Simulation summary

r2SCAN+U gives ZnFeAl4O8 (F-43m) a theoretical density of 4.43 g/cm^3 and a formation energy ΔEcp relative to the most competing phases of 2 meV per atom.

DFT-PBEsol gives Hf7SnO16 (I-4m2, no. 119) a theoretical density of 10.25 g/cm^3 and a formation energy ΔEcp relative to the most competing phases of 55 meV per atom.

DFT-r2SCAN predicts that BaMn2Ge2 (I4/mmm, no. 139) has a theoretical density of 5.94 g/cm^3, a formation energy ΔEcp relative to the most competing phases of -60 meV per atom, a cohesive energy Ec of 3.74 eV atom⁻¹ and a density of states at the Fermi energy of 0.18 per eV per atom.

r2SCAN+rVV10 gives ScIn3Ti2Se10 (C2/m, no. 12) a theoretical density of 5.43 g/cm^3, a formation energy ΔEcp relative to the most competing phases of 81 meV per atom and a cohesive energy Ec of 4.10 eV atom⁻¹.

DFT-r2SCAN predicts that ScCoH6 (R-3m) has a theoretical density of 3.55 g/cm^3 and a cohesive energy Ec of 3.09 eV atom⁻¹.

DFT-r2SCAN gives La3Ru2P2O4 (I4/mmm) a theoretical density of 6.36 g/cm^3, a formation energy ΔEcp relative to the most competing phases of 84 meV per atom, a cohesive energy Ec of 6.42 eV atom⁻¹ and a density of states at the Fermi energy of 0.18 per eV per atom.

r2SCAN+rVV10 gives W4As2Se11 (P3) a theoretical density of 6.87 g/cm^3, a formation energy ΔEcp relative to the most competing phases of 37 meV per atom and a cohesive energy Ec of 4.52 eV atom⁻¹.

DFT-r2SCAN gives PdPtHg2 (I4/mmm, no. 139) a theoretical density of 16.61 g/cm^3, a formation energy ΔEcp relative to the most competing phases of 31 meV per atom, a cohesive energy Ec of 2.79 eV atom⁻¹ and a density of states at the Fermi energy of 0.24 per eV per atom.

r2SCAN+rVV10 gives Zn3In (P6_3/mmc, no. 194) a theoretical density of 7.45 g/cm^3, a formation energy ΔEcp relative to the most competing phases of 125 meV per atom, a cohesive energy Ec of 1.80 eV atom⁻¹ and a density of states at the Fermi energy of 0.31 per eV per atom.

DFT-r2SCAN gives Ti7O8N3 (C2/m, no. 12) a theoretical density of 4.34 g/cm^3, a formation energy ΔEcp relative to the most competing phases of 57 meV per atom, a cohesive energy Ec of 6.69 eV atom⁻¹ and a density of states at the Fermi energy of 0.24 per eV per atom.

DFT-r2SCAN predicts that Pd4Cu5Ge (P-1, no. 2) has a theoretical density of 10.29 g/cm^3, a formation energy ΔEcp relative to the most competing phases of 28 meV per atom, a cohesive energy Ec of 4.18 eV atom⁻¹ and a density of states at the Fermi energy of 0.271 per eV per atom.

r2SCAN+rVV10 gives InAl2BiSb2 (P-4m2, no. 115) a theoretical density of 5.41 g/cm^3, a formation energy ΔEcp relative to the most competing phases of 40 meV per atom and a cohesive energy Ec of 3.18 eV atom⁻¹.

r2SCAN+rVV10 gives ThCu2Sn2 (P4/nmm) a theoretical density of 9.66 g/cm^3, a formation energy ΔEcp relative to the most competing phases of 6 meV per atom, a cohesive energy Ec of 4.70 eV atom⁻¹ and a density of states at the Fermi energy of 0.21 per eV per atom.

r2SCAN+U gives MgFeRhO4 (Imma) a theoretical density of 5.49 g/cm^3 and a formation energy ΔEcp relative to the most competing phases of -11 meV per atom.

DFT-r2SCAN predicts that HgHfF6 (R-3) has a theoretical density of 6.30 g/cm^3, a formation energy ΔEcp relative to the most competing phases of 44 meV per atom and a cohesive energy Ec of 4.62 eV atom⁻¹.

DFT-r2SCAN gives NaMnN2 (I-42d, no. 122) (without spin polarization) a theoretical density of 3.45 g/cm^3, a cohesive energy Ec of 3.72 eV atom⁻¹ and a density of states at the Fermi energy of 0.58 per eV per atom.

DFT-r2SCAN gives MnBe2As2 (P-3m1, no. 164) a theoretical density of 4.74 g/cm^3, a cohesive energy Ec of 3.57 eV atom⁻¹ and a density of states at the Fermi energy of 0.014 per eV per atom.

DFT-r2SCAN predicts that LuHfB4 (P6/mmm, no. 191) has a theoretical density of 10.47 g/cm^3, a formation energy ΔEcp relative to the most competing phases of -2 meV per atom, a cohesive energy Ec of 6.83 eV atom⁻¹ and a density of states at the Fermi energy of 0.19 per eV per atom.

DFT-r2SCAN gives ErNi2P2 (I4/mmm) a theoretical density of 8.44 g/cm^3, a formation energy ΔEcp relative to the most competing phases of -6 meV per atom and a density of states at the Fermi energy of 0.28 per eV per atom.

DFT-r2SCAN predicts that Li2Hf3N4 (R-3m, no. 166) has a theoretical density of 10.51 g/cm^3, a formation energy ΔEcp relative to the most competing phases of 40 meV per atom, a cohesive energy Ec of 6.18 eV atom⁻¹ and a density of states at the Fermi energy of 0.21 per eV per atom.

DFT-r2SCAN predicts that Mg7Si2Bi2 (R-3m, no. 166) has a theoretical density of 4.02 g/cm^3, a formation energy ΔEcp relative to the most competing phases of 9 meV per atom and a cohesive energy Ec of 2.60 eV atom⁻¹.

r2SCAN+rVV10 gives Pd3Te4 (R-3m) a theoretical density of 8.46 g/cm^3, a formation energy ΔEcp relative to the most competing phases of 32 meV per atom, a cohesive energy Ec of 3.67 eV atom⁻¹ and a density of states at the Fermi energy of 0.38 per eV per atom.

DFT-r2SCAN predicts that Si13As9 (C2/m, no. 12) has a theoretical density of 2.98 g/cm^3, a formation energy ΔEcp relative to the most competing phases of 30 meV per atom and a cohesive energy Ec of 4.00 eV atom⁻¹.

DFT-r2SCAN gives ReBr3 (R-3m) a theoretical density of 5.48 g/cm^3, a formation energy ΔEcp relative to the most competing phases of -119 meV per atom and a cohesive energy Ec of 3.32 eV atom⁻¹. In experiments on ReBr3 (phase not stated), the density is 6.1 g/cm³ and the cohesive energy is 3.33 eV per atom (heats of formation).